Computed values

TM run on FeNiPt2 (P4/mmm, tetragonal) (remark: doubtful: it includes the strain energy of another functional's geometry) finished: excess enthalpy over a mechanical mixture of Pm-3m Ni3Fe and Pm-3m Pt3Fe = -48.00 meV/atom